Nb(SiH3)Cl3 + Cl channel of gas-phase Nb(SiH3)Cl4 dissociation by CCSD(T)//ωB97X-D3(BJ) (remark: not checked against measurements) → energy required to break the bond at T = 0 K 3.34 eV
interstitial N near the interface of Si4O5N2 on Si(001), 1.5 Å into the Si from interface 2, bonded to 3 Si at charge +1, bonded to 2 Si at charge -1 by TASK (remark: one site in one model; includes a wider rearrangement of the stack; its rebonding leaves an atom further out short of a bond; the same calculation in HSE06 missed its lab check) → Fermi energy relative to the Si VBM at which charge states 0 and -1 are equally stable 0.36 eV
c-boron nitride, Fe_B, total spin moment of 0 μB in the +1 charge state and 1 μB in the 0 charge state, with a metastable structure in the 0 charge state by HSE06 (remark: a lower electronic state was found) → mass-weighted atomic displacement between the relaxed +1 and 0 charge states 0.89 amu^½ Å, maximum atomic displacement between charge states +1 and 0 0.10 Å
amorphous oxide with a metal composition of In:Ga:Zn = 3:2:1, O atom (bonded to 1 In, 1 Ga and 2 Zn; 3.10 Å from the defect) at interstitial H (charge +1; as a hydroxyl; nearest metals Ga at 2.2 Å, Ga at 2.4 Å, Zn at 2.5 Å, In at 3.0 Å and In at 3.0 Å) by HSE06 on r²SCAN geometries (remark: such values missed their lab check; a learned potential made the glass) → ¹⁷O quadrupolar coupling constant C_Q -4.59 MHz
SiHF3(a) → SiHF2(a) + F(a) on CoSi2(110)-Co/Si by rev-vdW-DF2 (remark: not checked against measurements) → reaction energy with each species adsorbed separately -0.40 eV
tetragonal (P42/nmc) HfO2 with C on 3.12% of the anion sites and compensating vacancies on 3.12% of the O sites, stress-free, Hf32C2O60 cell by HSE06 (remark: not checked against measurements; the tetragonal cell is distorted, and is tetragonal only on average) → average high-frequency dielectric constant ε_∞ 4.66
tetragonal (P42/nmc) ZrO2 with Al on 12.5% of the cation sites and compensating vacancies on 3.12% of the O sites, clamped to the polar phase's (001) plane at 0% biaxial strain, in its own lowest orientation, one quasi-random Zr28Al4O62 cell by r²SCAN+rVV10 (remark: not checked against measurements; the tetragonal cell is distorted, and is tetragonal only on average) → shortest edge length of the pseudo-cubic unit cell 5.027 Å, pseudocubic lattice parameter b_pc, with a_pc ≤ b_pc ≤ c_pc 5.061 Å, longest edge of the pseudocubic cell 5.243 Å
amorphous Ga2O3, Ga atom (with a share of the trapped electrons; neighbours O at 1.88, 1.94 and 1.94 Å; nearest metal Ga at 2.41 Å; 3.41 Å from the defect) at interstitial H (charge -1; as a hydroxyl; nearest metals Ga at 2.4 Å, Ga at 2.5 Å, Ga at 2.7 Å, Ga at 3.3 Å and Ga at 3.3 Å) by HSE06 on r²SCAN geometries (remark: such values missed their lab check; a learned potential made the glass; metals trap two of the electrons; includes a lasting rearrangement of the glass) → ⁷¹Ga C_Q 27.1 MHz, EFG asymmetry parameter η 0.78
Si(110) surface with all other sites capped by H, band of the Si-H stretch of SiH bonded to three Si (the higher in wavenumber of 2 such; one mode per cell) at the reacting site after the step SiH3CH3(g) → SiH3* + CH3* (at two bonded surface atoms (bare Si and bare Si)), lateral cell size 1.3 nm² by PBEsol (remark: not checked against measurements; the product may have lower forms) → infrared intensity per cell for polarization perpendicular to the surface 6.5 km/mol
gaseous Al(iPr)2, name: diisopropylaluminium by G0W0@ωB97X-D3(BJ)//ωB97X-D3(BJ) (remark: not checked against measurements) → E_B of occupied level 1 (numbered from the HOMO, degenerate levels grouped) 7.1 eV, E_B of occupied level 2 (numbered from the HOMO, degenerate levels grouped) 8.7 eV, E_B of occupied level 3 (numbered from the HOMO, degenerate levels grouped) 9.1 eV, E_B of occupied level 4 (numbered from the HOMO, degenerate levels grouped) 10.8 eV, E_B of occupied level 5 (numbered from the HOMO, degenerate levels grouped) 11.4 eV, E_B of occupied level 6 (numbered from the HOMO, degenerate levels grouped) 12.0 eV
Pt(111) (clean surface), surface Pt atom (bonded to 9 Pt, and to C of the adsorbate; 0.2 Å above the adsorbate-free surface's top heavy atom) beside the adsorbed product of the step AlMe2(OiPr) → AlMe(OiPr)* + Me*, 0.94 nm⁻² coverage by r²SCAN+rVV10 (remark: the program warned about the relaxation's electronic state; the product may have lower forms) → d_min(Pt–Pt) 2.75 Å, upper end of the Pt–Pt bond-length range 2.92 Å, surface–adsorbate Pt–C bond length 2.06 Å
Si at the Σ7 (321)[-111] symmetric tilt grain boundary in bcc W, substituting for W, 1.06 solute atoms per nm² by PBEsol + spin-orbit coupling + Landauer transport (remark: the same calculation in r2SCAN missed its lab check on pure metals' clean boundaries; may not be converged) → solute-induced increase in specific grain boundary resistance 0.16 fΩ m², areal resistance 1.45 fΩ m², average reflection probability R 52.9 %, Landauer G/A 0.3659 ×10¹⁵ S/m²